ordered Hf0.5Ti1.5Cu (space group No. 99)
functional: PET-OMat-S (machine-learned potential)
c44: 77.05 GPa
Poisson's ratio (Hill): 0.306
longitudinal wave velocity of the polycrystalline aggregate: 4.936 km/s
transverse sound velocity v_t of the polycrystalline aggregate: 2.608 km/s
θ_D^el: 342.8 K

Cu3AsTe4 (space group I-42m)
functional: rev-vdW-DF2+SOC
density of states within about 0.2 eV of the Fermi energy: 0.355 states/eV per atom

Ag2ZnSnS2Se2 (space group No. 42)
functional: r²SCAN+rVV10
remark: doubtful: the gap is so narrow that the bands may be inverted
CBM effective mass: 0.07 m_0

Sc3As2S (space group Immm)
functional: RPA@r²SCAN
formation energy per atom: -1.72 eV/atom